Simulation summary

According to DFT-PBEsol, the (110) surface plane of Ba2Cd in I4/mmm, No. 139 (t_film = 17.8 Å) has an electron work function of 2.57 eV.